Calculated properties

We ran CCSD(T)//ωB97X-D3(BJ) on the gas-phase dissociative ionization e⁻ + SiMeBr2 → SiMeBr + Br⁺ + 2 e⁻ (remark: not checked against measurements) and found that its thermochemical threshold energy at 0 K is 14.25 eV. When dissociative electron capture by gaseous Co(CO)3 to form the Co(CO)2⁻ anion and neutral CO is calculated with PBE0-D3(BJ)//ωB97X-D3(BJ) (remark: not checked against measurements; a ground state's spin is unsure), the thermochemical threshold energy at 0 K is 0.55 eV. When the gas-phase dissociative ionization e⁻ + GaH2(NMe3) → GaH(NMe3) + H⁺ + 2 e⁻ is calculated with ωB97M-V//ωB97X-D3(BJ) (remark: not checked against measurements), the thermochemical threshold energy at 0 K is 15.40 eV. When the gas-phase dissociative electron attachment e⁻ + Co(acac) → Co⁻ + acac (acac: acetylacetonato) is calculated with ωB97M-V//ωB97X-D3(BJ) (remark: not checked against measurements), the thermochemical threshold energy at 0 K is 2.90 eV. When dissociative electron attachment to gas-phase RhOCl2 yielding RhOCl⁻ + Cl is calculated with r2SCAN-D4//ωB97X-D3(BJ) (remark: not checked against measurements), the thermochemical threshold energy at 0 K is 0.43 eV. We ran r2SCAN-D4//ωB97X-D3(BJ) on the gas-phase ion-pair formation e⁻ + HfCl3(OiPr) → HfCl2(OiPr)⁺ + Cl⁻ + e⁻ (remark: not checked against measurements) and found that its thermochemical threshold energy at 0 K is 8.69 eV. When the gas-phase ion-pair formation e⁻ + V(NMe2)3 → V(NMe2)2⁺ + NMe2⁻ + e⁻ is calculated with r2SCAN-D4//ωB97X-D3(BJ) (remark: not checked against measurements), the thermochemical threshold energy at 0 K is 8.42 eV. When the gas-phase dissociative electron attachment e⁻ + MoO(OMe)2 → MoO(OMe) + OCH3⁻ is calculated with B2GP-PLYP-D3(BJ)//ωB97X-D3(BJ) (remark: not checked against measurements; a ground state's spin is unsure), the thermochemical threshold energy at 0 K is 2.53 eV. When the gas-phase dissociative ionization e⁻ + SiH2(PMe3) → SiH(PMe3)⁺ + H + 2 e⁻ is calculated with CCSD(T)//ωB97X-D3(BJ) (remark: not checked against measurements), the thermochemical threshold energy at 0 K is 9.46 eV. We ran r2SCAN-D4//ωB97X-D3(BJ) on dissociative electron capture by gaseous SiF2(NH2) to form the SiF2⁻ anion and neutral NH2 (remark: not checked against measurements) and found that its thermochemical threshold energy at 0 K is 2.24 eV. When the gas-phase dissociative electron attachment e⁻ + SiH3(OMe) → SiH3⁻ + OCH3 is calculated with r2SCAN-D4//ωB97X-D3(BJ) (remark: not checked against measurements), the thermochemical threshold energy at 0 K is 3.07 eV. When dissociative electron attachment to gas-phase In(OH) giving In⁻ + OH is calculated with B2GP-PLYP-D3(BJ)//ωB97X-D3(BJ) (remark: not checked against measurements; an atom's spin-orbit lowering may be too small), the thermochemical threshold energy at 0 K is 3.80 eV.